Calculated properties

MnFe8 (space group I4/mmm) | r2SCAN + SOC | Mn orbital magnetic moment (spin quantization axis along c) 0.003 μB | μ_orb of Mn (spins ∥ a) 0.007 μB